Formula	Symmetry	System	Method	Tensile surface stress averaged over directions [N/m]
Co2As	Amm2	(010) surface, ending in Co over As	DFT (r2SCAN)	2.8
hexagonal Mn3Ga(0001) slab	-	outermost layer Mn3Ga, subsurface Mn3Ga	DFT (r2SCAN)	1.2
Au3 Y1(010) slab	Pmmn	outermost layer a half-occupied layer of Au, subsurface a half-occupied layer of Au and YAu	DFT (r2SCAN)	1.0
Cu1 Ir2 Sc4(10-11) slab	R-3m	outermost layer Sc, subsurface Ir, Sc and Cu	DFT (r2SCAN)	0.7
B1 Pt1(01-11) slab	P-3m1	outermost layer B, subsurface Pt	DFT (r2SCAN)	2.9
Fe2 Si2 Y1(001) slab	I4/mmm	outermost layer a half-occupied layer of Y, subsurface Si	DFT (r2SCAN)	1.8
Au1 Ba1 La1 Te3(010) slab	Cmcm	outermost layer Ba, subsurface 2 Te	r2SCAN+rVV10	-0.3
Cd2 Ho1(10-10) slab	P6/mmm	outermost layer Cd, subsurface Ho	DFT (r2SCAN)	1.9
Ru1 Sc2 Zn3(01-12) slab	R-3m	outermost layer a half-occupied layer of Zn, subsurface Sc	DFT (r2SCAN)	1.6
O4 S1 Sn1(001) slab	Pnma	outermost layer O, subsurface O and S	r2SCAN+rVV10	0.2
Ba2 Fe3 O8 Y1(101) slab	P4/mmm	outermost layer a half-occupied layer of O, subsurface O and BaFe	r2SCAN+U	1.8
Fe2NiGa	F-43m	(100) surface, ending in half a plane of FeGa over FeNi	DFT (r2SCAN)	3.1